1. Mo2B in I4/m: r²SCAN formation energy per atom -0.34 eV/atom [observed: Mo2B (tetragonal, I4/mcm): formation enthalpy = -106.8 kJ/mol]